amorphous Y0.8Ti0.2O1.6 on GaN / r²SCAN with hybrid band edges (remark: a learned potential made the glass; this method failed a lab check: barrier for electrons) / conduction band offset (Y0.8Ti0.2O1.6 relative to GaN): 1.189 eV
WN(10-10)/CuNbO3(110) interface / r²SCAN+rVV10 with HSE06 band edges (remark: this method failed a lab check: a barrier's change between two metals on one substrate) / n-type SBH: 0.44 eV / p-type SBH: 1.80 eV
Ta2C/β-Ga2O3(010) / r²SCAN with HSE06 band edges (remark: this method failed its lab check) / n-type SBH: 0.20 eV / p-type SBH: 3.98 eV
TiAl(101)/InGaO3(0001) interface / r²SCAN+rVV10 with HSE06 band edges (remark: this method failed a lab check: a barrier's change between two metals on one substrate) / n-type SBH: -0.16 eV / p-type SBH: 3.46 eV